Computed values

| Compound | Space group | Case | Theory | Result |
|---|---|---|---|---|
| W2RuCu | P4/mmm | - | GGA-PBEsol | elastic constant C13 225.0 GPa; elastic constant C33 409.3 GPa; elastic constant C44 155.4 GPa; Poisson's ratio (Hill average) 0.328 |
| BaCu2P2 | I4/mmm | - | GGA-PBEsol | volume 18 Å³ per atom |
| Ca2BiI | R-3m | on the lattice of Sr2BiI | GW (G0W0@HSE06) | theoretical band gap 2.0 eV |
| FePtNi14 | Amm2 | under biaxial strain of -2.25% in the (100) plane | HSE06 | theoretical band gap 0.0 eV |